DFT results

Q: What does r²SCAN give for a Sc₅Ir₄Ag(101) slab in P4/mmm (terminated by ScIr over ScIr and ScAg)?
A: The E_surf is 2.22 J/m2.

Task: estimate the r²SCAN result for the (100) surface of ZrTiN2 in P4/mmm (ending in half a plane of ZrN over TiN).
Answer: E_surf 2.06 J/m2

Task: estimate the r²SCAN result for a K₂BeF₄(001) slab in Pnma (terminated by K over 2 F).
Answer: E_surf 0.31 J/m2

Q: What does r²SCAN give for a Fe₃Co₄Ge₂(10-10) slab in P-3m1 (terminated by FeCoGe over FeCo₂)?
A: The E_surf is 2.15 J/m2.

Task: estimate the r2SCAN+rVV10 result for a Ge₂TeSe(110) slab in Pmc2₁ (terminated by Ge₂TeSe over Ge₂TeSe).
Answer: E_surf 0.30 J/m2

Q: What does r²SCAN give for an Y₄Ag₂GaAl(10-11) slab in R-3m (terminated by half a plane of Al over Y)?
A: The E_surf is 1.32 J/m2.

Task: estimate the r2SCAN+U result for the (010) surface of FeP3O11 in C2/c (ending in O (out of PO3) over 2 O, 2 O (out of PO3), 2 P, half a plane of O, 2 O, PO (out of PO3), 2 O, 2 Fe, 2 O, 2 O, PO2 (out of PO3) and 2 P).
Answer: E_surf 0.45 J/m2

Q: What does r2SCAN+rVV10 give for a CrPSe₃S(11-1) slab in C2/m (terminated by Se over Se, P and Cr)?
A: The E_surf is 0.36 J/m2.

Q: What does r²SCAN give for a UFe₈Al₄(110) slab in I4/mmm (terminated by half a plane of Fe over 2 Al)?
A: The E_surf is 1.98 J/m2.

Q: What does r²SCAN give for a C15b ZrCu₅(110) slab (terminated by half a plane of Cu over ZrCu₃)?
A: The E_surf is 1.90 J/m2.

Task: estimate the r2SCAN+U result for a MnF₃(100) slab in C2/c (terminated by half a plane of F over F and Mn).
Answer: E_surf 0.41 J/m2

Task: estimate the r2SCAN+rVV10 result for the (010) surface of K3Os(SO2)(CN)4·H2O in P-1 (ending in ONH over H).
Answer: E_surf 0.24 J/m2

Task: estimate the r²SCAN result for a Co₂CrAl(111) slab in Fm-3m (terminated by half a plane of Al over Co).
Answer: E_surf 3.01 J/m2

Q: What does r2SCAN+rVV10 give for a BaAu₂SiTe₄(001) slab in I222 (terminated by AuTe₂ over BaSi)?
A: The E_surf is 0.37 J/m2.

Task: estimate the r²SCAN result for an Y₂MgCu₂(110) slab in P4/mbm (terminated by half a plane of Mg over Y).
Answer: E_surf 1.17 J/m2

Q: What does r²SCAN give for a HoCo₂Si₂(103) slab in I4/mmm (terminated by Co over Si)?
A: The E_surf is 1.98 J/m2.